{"formula": "tetragonal Ga2Tc2LaC", "sg": "P4/mmm, #123", "xc": "DFT (r2SCAN)", "formation energy [eV per atom]": -0.47}
{"formula": "hexagonal CsAu (cesium auride)", "sg": "P63/mmc, #194", "xc": "DFT (r2SCAN)", "formation energy [eV per atom]": -0.36}